Calculations on Y2NiPdAs2 (Pmc21) (+1.6% uniaxial strain along [010], other dimensions held) with r²SCAN yield a density of states within about 0.4 eV of the Fermi level of 0.356 states/eV per atom, an energy relative to the unstrained cell of 2.840 meV/atom and a uniaxial stress, positive in tension of 3.060 GPa. Measurements on unstrained BeTe (zinc blende, F-43m) find a smallest direct gap of 4.1 eV (300 K, optical reflection). Calculations on zinc-blende BeTe (+2.4% strain applied along the [110] axis) with HSE06 yield a computed smallest direct gap of 4.275 eV, a hole mass (harmonic mean over directions) of 0.281 m_e, an energy relative to the unstrained cell of 4.190 meV/atom and a uniaxial stress, positive in tension of 2.469 GPa. Calculations on RhZnTi4 (P4/nmm) (under an applied pressure of 8 GPa) with BLYP yield a density of states within about 0.4 eV of the Fermi level of 0.755 states/eV per atom. With r²SCAN, we obtain for CdSn5Se6 (C2/m) a volume of 26.7 Å³ per atom.